Within r²SCAN, Os [P6$_3$/mmc] (under uniaxial tension along [10-10], all other stress components relaxed) (remark: past the first instability in r2SCAN) is found to have a bond length d of the most stretched Os–Os pair at a tensile strain of 15% of 3.040 Å, a bond length d of the most stretched Os–Os pair at a tensile strain of 17.5% of 3.093 Å and a bond length d of the most stretched Os–Os pair at a tensile strain of 20% of 3.146 Å.
the reaction Co(acac)* → Co(CH3C(O)CC(CH3)O)* + H* on Co/Si-terminated CoSi2(110) (acac: acetylacetonate) was studied in harmonic transition-state theory on rev-vdW-DF2 (remark: this method missed its lab check on barriers; the surface itself rearranges; DFT didn't follow the whole path), where its 200 °C forward rate constant, log10(k/s⁻¹) equals 6.7, its 300 °C forward rate constant, log10(k/s⁻¹) equals 7.8, its 400 °C forward rate constant, log10(k/s⁻¹) equals 8.6 and its log10 of the backward rate constant in site⁻¹ s⁻¹ at 300 °C and unit coverages equals 6.1.
Within HSE06 on r²SCAN geometries, a Ga atom (with a share of the trapped electrons; neighbours O at 1.86, 1.88 and 1.91 Å; nearest metal In at 2.76 Å; 1.31 Å from the defect) at an O vacancy with one H 3.9 Å away (charge -1; as H on metal; the missing O was bonded to 2 Ga and 1 Zn; the metals nearest to the vacant site are Ga at 1.3 Å, Ga at 2.1 Å, In at 2.1 Å, Ga at 3.3 Å and Ga at 3.4 Å) in amorphous oxide with a metal composition of In:Ga:Zn = 1:2:1 (remark: such values missed their lab check; a learned potential made the glass; metals trap two of the electrons, and in HSE06 such forms are almost never as stable as charge +1) is found to have a ⁷¹Ga quadrupolar coupling constant C_Q of -14.2 MHz and a η (EFG) of 0.61.
Within r²SCAN on HSE06 geometries, a Zn–vacancy defect pair ($\mathrm{Zn_{Ga}}$–$\mathrm{v_{P}}$) in 3C-GaP (charge +1, spin 1/2, about C3v symmetry, nucleus: P with 4 Ga at 2.32 to 2.39 Å, 2.32 Å from the atom with the most spin, mean of 6 alike) (remark: this charge is never the stable one) is found to have an atomic spin population (Voronoi partitioning) of 0.013 electrons.